DFT results

transition-state theory on optB88-vdW//r2SCAN+rVV10 run on non-crystalline HfO2 with 6.7 surface OH groups per square nanometer, reaction O-H* + HfCp(NMe2)3 → O-Hf(C5H5)(NMe2)2* + HNMe2 (HfCp(NMe2)3 = (cyclopentadienyl)tris(dimethylamido)hafnium) at a full inhibitor layer of butyltrihydroxysilane (bound by Si(nBu)(OH)3 + OH* → SiC4H11O3* + H2O; 4.2 per nm²), less one molecule per cell,, cell footprint 1.19 nm², gas pressure set to 10 Pa (remark: not checked against measurements; a lower path may exist; from a constrained structure, not a true saddle; one patch of a glass that a learned potential made; the final products' energy is unknown; the reference layer relaxed to a lower form; with estimated vibrations) finished: log10(r_net / s⁻¹) per site at 150 °C, competing reactions neglected = -47.5, log10(r_net / s⁻¹) per site at 250 °C, competing reactions neglected = -39.8, log10(r_net / s⁻¹) per site at 350 °C, competing reactions neglected = -34.5
optB88-vdW//r2SCAN+rVV10 run on β-Si3N4(0001) with mixed OH/NH termination (6.0 and 6.0 groups per nm², respectively), reaction O-H* + HfCp(OMe)3 → O-Hf(OMe)3* + CpH (HfCp(OMe)3 = (cyclopentadienyl)trimethoxohafnium), supercell area of 1.50 nm² (remark: not checked against measurements; the slab has a lower form) finished: E(adsorbed products) − E(separated reactants) = -1.09 eV, ΔE_rxn (separated reactants → separated products) = -0.65 eV, reaction energy from the separated reactants to the separated products, with the surface annealed = -0.81 eV, ΔE_des (gaseous product) = 0.44 eV
r2SCAN on r2SCAN+rVV10 geometries run on clean α-Al2O3(0001) slab, Mo atom (in Cl4Mo; bonded to 4 Cl, and to 3 O of the surface) of the adsorbed product of the step MoCl5 → MoCl4* + Cl*, θ = 0.73 nm⁻² (remark: the product may have lower forms) finished: Mo Bader charge (ground state) = 2.22 e, local spin magnetic moment on Mo in the ground state = 0.85 μB
HSE06 run on near-interfacial H_i defect in an a-HfO2/a-In3GaZn2O8 stack, on the a-In3GaZn2O8 side, 6.3 Å from interface 1, bonds: 1 O at charge +1, 2 In at charge -1 (remark: one site in one model) finished: spin-only total magnetic moment of the supercell, charge state +1 = 0.00 μB, shortest bond distance from the H atom, to a neighbouring O, charge state +1 = 1.046 Å, Q(H) from IAO analysis, charge state +1 = 0.36 e
r2SCAN+rVV10 run on clean GaN(10-10), gain peak (mostly the O-H stretch of OH bonded to Ga) in the infrared difference spectrum (after less before, reacting groups only, field normal to the surface, 20 cm-1 line width) of the step H2O(g) → OH* + H* (at two bonded surface atoms (bare Ga and bare N)), 1.3 nm² cell (remark: the product may have lower forms) finished: harmonic frequency = 3751 1/cm
r2SCAN run on amorphous mixed oxide of indium, gallium and zinc in the atomic proportions 2:1:1, O atom (bonded to 2 Ga and 1 Zn; 2.66 Å from the defect) at interstitial H (charge -1; as H on metal; nearest metals Zn at 1.7 Å, Zn at 1.8 Å, In at 2.1 Å, In at 3.1 Å and In at 3.3 Å) (remark: not checked against measurements; a learned potential made the glass; usually not the lowest form at this charge; without the cell's charged background, about 0.2 eV higher per unit of positive charge; with the core hole its sign may differ) finished: O 1s BE shift (initial state only) vs. mean O BE of the defect-free film = -0.27 eV, change in the atom's initial-state O 1s binding energy on introducing the defect = -0.30 eV
ωB97M-V//ωB97X-D3(BJ) run on gas-phase ion-pair formation e⁻ + IrCp(CO)(OH2) → IrCp(OH2)⁻ (as loosely held pieces) + CO⁺ + e⁻ (remark: not checked against measurements) finished: thermodynamic threshold (T = 0 K) = 16.27 eV
rev-vdW-DF2 with HSE06 band edges run on 4H-carborundum, Al dopant on a Si site (Al_Si), substitution at the 2b Wyckoff site, 4-fold coordinated by carbon, mean distance 1.89 Å, chemical potentials set to those of the pure elements (remark: not checked against measurements) finished: ΔHf (EF = E_VBM + Eg/2) = 0.77 eV, most stable charge state with the Fermi level at midgap = -1 e
transition-state theory on r2SCAN+rVV10 run on a-SiO2 with 4.1 F/nm², reaction MoCl5 → MoCl4* + Cl* (opening one of the surface's Si-O bonds), cell footprint 1.45 nm², gas pressure set to 10 Pa (remark: this method missed its lab check on sticking probabilities; one patch of a glass that a learned potential made; the slab has a lower form; with estimated vibrations) finished: base-10 logarithm of the Arrhenius A factor for reaction from the adsorbed precursor state in s⁻¹ at 250 °C = 12.0, log10 of the rate constant from the adsorbed state in s⁻¹ at 250 °C = 0.0
HSE06 run on zinc-blende SiGe in F-43m, Pd on Si's site, an ordered alloy, net spin 1 μB at charge -1 and 0 μB at charge -2 (remark: the spin is unsure; such values missed their lab check) finished: Franck–Condon energy EFC in final charge state -1, from the ground-state geometry of initial charge state -2 = 0.17 eV, electron–phonon coupling strength (Huang–Rhys factor) in charge state -1, from the geometry of charge state -2 = 16, effective phonon energy at charge -1, -1/-2 configuration coordinate = 11 meV, Franck–Condon energy EFC in final charge state -2, from the ground-state geometry of initial charge state -1 = 0.11 eV, electron–phonon coupling strength (Huang–Rhys factor) in charge state -2, from the geometry of charge state -1 = 13, effective phonon energy at charge -2, -1/-2 configuration coordinate = 8 meV
RPBE + transition-state theory with r2SCAN vibrations run on ZrSi in Cmcm, 0.2 at.% excess Si (remark: the same calculation in r2SCAN missed its lab check on diffusion in compounds; a lower path may exist) finished: Arrhenius activation energy of the b-axis net-transport diffusion coefficient (not the tracer one) of Zr at 300 °C = 3.58 eV, base-10 logarithm of the net-transport diffusion coefficient of zirconium along [010], as distinct from its tracer value, in cm²/s at 100 °C = -53.0, base-10 logarithm of the net-transport diffusion coefficient of zirconium along [010], as distinct from its tracer value, in cm²/s at 300 °C = -36.1, base-10 logarithm of the net-transport diffusion coefficient of zirconium along [010], as distinct from its tracer value, in cm²/s at 400 °C = -31.4
PBEsol (partly with r2SCAN force constants) + T-matrix and Boltzmann transport run on cubic aluminium antimonide, O dopant on a Sb site (O_Sb), charge state -1, off-center O, free-carrier scattering neglected, defect concentration 1×10²⁰ cm⁻³ (remark: the same calculation in r2SCAN missed its lab check on dopants that give free carriers; the defect's scattering is probably a little low) finished: average inverse relaxation time for phonon-defect scattering at 0.5 THz = 0.77 ns⁻¹, average inverse relaxation time for phonon-defect scattering at 1 THz = 24 ns⁻¹, average inverse relaxation time for phonon-defect scattering at 1.5 THz = 65 ns⁻¹, average inverse relaxation time for phonon-defect scattering at 2 THz = 110 ns⁻¹, average inverse relaxation time for phonon-defect scattering at 3 THz = 130 ns⁻¹